According to r2SCAN meta-GGA, Pd on W's site in WO3 (P21/c) has a minimum Pd–O interatomic distance in charge state +1 of 1.89 Å, a Δr(Pd) from the lattice site, q = +1 of 0.45 Å, a minimum Pd–O interatomic distance in charge state -1 of 1.91 Å, a Δr(Pd) from the lattice site, q = -1 of 0.24 Å, a minimum Pd–O interatomic distance in charge state -2 of 1.93 Å and a Δr(Pd) from the lattice site, q = -2 of 0.18 Å.